Formula, Symmetry, Method, Mean distance from Na to its 4 nearest neighbours [Å]
SnHgNa₂SSe₃, Cm, r²SCAN, 2.813